First-principles data

Within hybrid DFT (HSE06), a neutral Pd vacancy defect (Vac_Pd) in HfPd2Pt (Cmcm) (32-atom cell, chemical potentials of the pure elements) (remark: doubtful: it includes the strain energy of another functional's geometry) is found to have an E_f of 2.32 eV.
Si8C2Sn5Ge (Amm2) was studied in hybrid DFT (HSE06) (remark: doubtful: it includes the strain energy of another functional's geometry), where its mixing energy relative to Si4CGe3 and Si4CSn3 in the Pmm2 structure equals 32.34 meV/atom.